First-principles data

DFT-LDA run on Pb2SiC in Cm, no. 8 (remark: doubtful) finished: electronic DOS in a window of about ±0.2 eV centered on the Fermi energy = 0.275 states/eV per atom
GGA-PBEsol run on AlCuAg2 in Pmm2, no. 25, at the lattice parameters of Ag2CuSn finished: electronic DOS in a window of about ±0.2 eV centered on the Fermi energy = 0.351 states/eV per atom
GGA-PBEsol run on TiTa2C3 in P-3m1, no. 164, -2.4% [0001] uniaxial strain finished: electronic DOS in a window of about ±0.2 eV centered on the Fermi energy = 0.310 states/eV per atom
r2SCAN+rVV10 run on Ti3SSe5 in P3m1, no. 156 finished: electronic DOS in a window of about ±0.2 eV centered on the Fermi energy = 0.209 states/eV per atom
r²SCAN run on ordered Ta0.4Nb0.6As in C2/m, no. 12, pressurized to 12 GPa (remark: doubtful: the cells may differ in a second way, such as a distortion that only some of them made, so their differences needn't come from the stated change) finished: electronic DOS in a window of about ±0.2 eV centered on the Fermi energy = 0.361 states/eV per atom
GGA-PBEsol run on Nb2PdTe6, 2D slab, biaxial in-plane strain ε = -1.5% finished: electronic DOS in a window of about ±0.2 eV centered on the Fermi energy = 0.368 states/eV per atom, strain energy = 4.402 meV per atom, average in-plane stress (tensile positive) = -1.071 N/m
DFT-LDA run on Co7Mn in Pmm2, no. 25 (remark: doubtful) finished: electronic DOS in a window of about ±0.2 eV centered on the Fermi energy = 1.206 states/eV per atom, spin polarisation near the Fermi level = -16.07 %, maximum atom-resolved spin moment = 1.561 μB
revTPSS run on PtFe in R-3m, no. 166 finished: electronic DOS in a window of about ±0.2 eV centered on the Fermi energy = 0.828 states/eV per atom, avg. Fermi velocity vF = 4.197 10⁵ m/s, spin polarisation near the Fermi level = -57.39 %, maximum atom-resolved spin moment = 2.954 μB [measured: PtFe (CuAuI type, P4/mmm): ordered moment 2.8 μB (for Fe, 300 K, ordered, moment parallel to c, neutron diffraction)]